DFT results

compound; symmetry; system; theory; remark; result
rhombohedral LaAlO3; R-3c; interstitial Co; HSE06 hybrid DFT; "a lower state may be missing; this method missed its lab check on levels"; free-to-bound emission linewidth at room temperature (electron capture in charge state +2) 0.70 eV
tetragonal perovskite barium titanate; -; Br_{O} defect, on the 1b site with 2 Ti neighbours at a mean 2.05 Å; DD-RSH-CAM; "the perfect host is probably unstable at 0 K; this method missed its lab check on levels"; spectral width of the emission at room temperature (h⁺ capture, initial q = 0) 0.67 eV
InAl3As4; P-43m, No. 215; Ta_{In} defect, an ordered alloy; HSE06 hybrid DFT; -; free-to-bound emission linewidth at room temperature (electron capture in charge state +1) 0.20 eV
Dy2O3; Ia-3; interstitial Cr; HSE06 hybrid DFT; "a lower state may be missing; this method missed its lab check on levels"; spectral width of the emission at room temperature (h⁺ capture, initial q = +2) 0.80 eV
C-type scandium oxide; -; Ce_{Sc} defect, on the 8a site with 6 O neighbours at a mean 2.12 Å; DD-RSH-CAM; not checked against measurements; spectral width of the emission at room temperature (h⁺ capture, initial q = 0) 0.78 eV
Ge4SeS3; P-1, No. 2; Cr_{Ge} defect, an ordered alloy, on the 2i site with 2 S + 1 Se neighbours at a mean 2.48 Å; HSE06 hybrid DFT; "a charge may not be stable; this method missed its lab check on levels"; spectral width of the emission at room temperature (h⁺ capture, initial q = -1) 0.31 eV
4H-silicon carbide; -; vanadium substituting for C, on the 2a site with 4 Si neighbours at a mean 1.89 Å; HSE06 hybrid DFT; this method missed its lab check on levels; spectral width of the emission at room temperature (h⁺ capture, initial q = 0) 0.39 eV
Al8SbAs7; F-43m, No. 216; Ru_{Al} defect, an ordered alloy, on the 16e site with 3 As + 1 Sb neighbours at a mean 2.49 Å; HSE06 hybrid DFT; -; free-to-bound emission linewidth at room temperature (electron capture in charge state +1) 0.25 eV
monoclinic hafnium oxide; P2_1/c, No. 14; Fe_{Hf} defect; DD-RSH-CAM; this method missed its lab check on levels; spectral width of the emission at room temperature (h⁺ capture, initial q = -2) 0.70 eV
InAl7N8; Cm, No. 8; Ba_{Al} defect, an ordered alloy, on the 2a site with 4 N neighbours at a mean 1.91 Å; HSE06 hybrid DFT; not checked against measurements; free-to-bound emission linewidth at room temperature (electron capture in charge state 0) 0.55 eV